First-principles data

Compound, Case, Method, Remark, Standard ΔG at 25 °C [kJ mol⁻¹]
"aqueous conversion of [RuF4(H2O)2]⁻ (octahedral, doublet) to [RuF4]⁻ (square planar, quartet)", reaction balanced with liquid water, PBE0-D3(BJ)/SMD//B3LYP-D4 with no outer waters, not checked against measurements, 0.5
"aqueous conversion of [Ru(OH)3(H2O)3]⁺ (octahedral, triplet) to [Ru(OH)3(H2O)2]⁺ (trigonal bipyramidal, singlet)", reaction balanced with liquid water, ωB97M-V/SMD//B3LYP-D4 with no outer waters, not checked against measurements, -13.7
"the aqueous conversion of [Ni(CH2N5)(OH)(H2O)4] (octahedral, triplet, ligand bound by 1 ring N) to [Ni(CH2N5)(OH)(H2O)3] (trigonal bipyramidal, triplet, ligand bound by 1 ring N)", "balanced by liquid water; ligand, in any protonation state: 5-aminotetrazolate", LC-ωPBE-D3(BJ)/SMD//B3LYP-D4 with no outer waters, not checked against measurements, 7.1
"the aqueous conversion of [In(C3H4N2)2(H2O)4]³⁺ (octahedral, singlet, ligand bound by 2 ring N, protonated at ring N ×2) to [In(C3H4N2)2(H2O)5]³⁺ (pentagonal bipyramidal, singlet, ligand bound by 2 ring N, protonated at ring N ×2)", "balanced by liquid water; ligand, in any protonation state: pyrazole", r2SCAN-D4/SMD//B3LYP-D4 with no outer waters, not checked against measurements, 11.3
"the aqueous conversion of [Fe(C2H6NO)(H2O)4]²⁺ (octahedral, sextet, ligand bound by 1 alcohol O and 1 amine N) to [Fe(C2H7NO)(OH)(H2O)4]²⁺ (octahedral, sextet, ligand bound by 1 alcohol O, protonated at amine N)", "balanced by liquid water; ligand, in any protonation state: ethanolamine", ωB97M-V/SMD//B3LYP-D4 with no outer waters, not checked against measurements, -0.6
"aqueous conversion of [WOF(OH)2(H2O)2] (distorted octahedral, doublet) to [WOF(OH)2(H2O)] (trigonal bipyramidal, doublet)", reaction balanced with liquid water, PBE0-D3(BJ)/SMD//B3LYP-D4 with no outer waters, not checked against measurements, 4.5
"aqueous conversion of [Sb(H2PO4)(OH)2(H2O)2] (roughly square pyramidal, singlet, ligand bound by 1 phosphoryl O, protonated at phosphoryl O ×2) to [Sb(H2PO4)(OH)2(H2O)] (seesaw, singlet, ligand bound by 1 phosphoryl O, protonated at phosphoryl O ×2)", "balanced by liquid water; ligand, in any protonation state: phosphate", LC-ωPBE-D3(BJ)/SMD//B3LYP-D4 with no outer waters, not checked against measurements, -6.1
"aqueous conversion of [Ga(C2H5O7P2)(OH)(H2O)2]⁻ (trigonal bipyramidal, singlet, ligand bound by 2 phosphoryl O, protonated at alcohol O and phosphoryl O) to [Ga(C2H6O7P2)(OH)2]⁻ (tetrahedral, singlet, ligand bound by 2 phosphoryl O, protonated at alcohol O and phosphoryl O ×2)", "balanced by liquid water; ligand, in any protonation state: 1-hydroxyethane-1,1-diphosphonate", PBE0-D3(BJ)/SMD//B3LYP-D4 with no outer waters, not checked against measurements, -5.4
"the aqueous conversion of [NbO(C2H4NO2)(OH)3]⁻ (distorted octahedral, singlet, ligand bound by 1 amine N and 1 carboxyl O) to [NbO2(C2H4NO2)(OH)]⁻ (trigonal bipyramidal, singlet, ligand bound by 1 amine N and 1 carboxyl O)", "balanced by liquid water; ligand, in any protonation state: glycinate", LC-ωPBE-D3(BJ)/SMD//B3LYP-D4 with no outer waters, not checked against measurements, 12.4
"the aqueous conversion of [TiCl(OH)4]⁻ (trigonal bipyramidal, singlet) to [TiOCl(OH)2]⁻ (tetrahedral, singlet)", balanced by liquid water, ωB97M-V/SMD//B3LYP-D4 with no outer waters, not checked against measurements, -1.9
"the aqueous conversion of [HfCl3(H2O)5]⁺ (dodecahedral, singlet) to [HfCl3(H2O)4]⁺ (pentagonal bipyramidal, singlet)", balanced by liquid water, LC-ωPBE-D3(BJ)/SMD//B3LYP-D4 with no outer waters, not checked against measurements, -20.7
"aqueous conversion of [Cu(C2H3N3)(H2O)5]²⁺ (octahedral, doublet, ligand bound by 1 ring N, protonated at ring N) to [Cu(C2H3N3)(H2O)4]²⁺ (square pyramidal, doublet, ligand bound by 1 ring N, protonated at ring N)", "balanced by liquid water; ligand, in any protonation state: 1,2,4-triazole", ωB97M-V/SMD//B3LYP-D4 with no outer waters, not checked against measurements, 5.6